Within r2SCAN with the gap of HSE06, with independent particles, CuSiB6 [Cmce, #64] is found to have a n_max at 1310 nm of 3.34.